Task: estimate the hybrid DFT (HSE06) result for triclinic SrBi6V4O20 (P-1).
Answer: Young's modulus calculated with HSE06 63 GPa, G-modulus 27 GPa, volumetric elastic modulus 34 GPa, smallest directional shear modulus 10.1 GPa and minimum of the anisotropic Poisson's ratio -0.347

Task: estimate the hybrid DFT (HSE06) result for rhombohedral TlDySe2 (R-3m).
Answer: Young's modulus calculated with HSE06 62 GPa, shear modulus calculated with the HSE06 hybrid functional 25 GPa and volumetric elastic modulus 41.5 GPa

Task: estimate the hybrid DFT (HSE06) result for monoclinic Ba3Y2Cu2PtO10 (C2/m).
Answer: Young's modulus calculated with HSE06 143 GPa, G-modulus 55.3 GPa and B (HSE06) 115 GPa

Task: estimate the hybrid DFT (HSE06) result for h-YInO3.
Answer: Young's modulus calculated with HSE06 176 GPa, shear modulus calculated with the HSE06 hybrid functional 67 GPa, B (HSE06) 159 GPa and ratio of Young's modulus to density 29.3 GPa cm³/g